{"formula": "amorphous SiBCN with 8% H (modelled as Si28B24N54C8H10)", "case": "one triplet O2 molecule, at one cell's bottleneck, in a ring of 7 Si, 4 B and 11 N atoms, centred 1.86 Å from the nearest atom of the undisturbed glass, closest contact O to H 2.14 Å", "xc": "PBE0-D3(BJ) on r2SCAN+rVV10 geometries", "remark": "not checked against measurements; the glass is a bond-switching model; the search can miss sites where the gas takes an electron or reacts; for the intact gas, which may also react with the glass; counted from a lower form of the glass", "activation energy for diffusion, from the most stable site to the top of the easiest path through the glass [eV]": 1.10}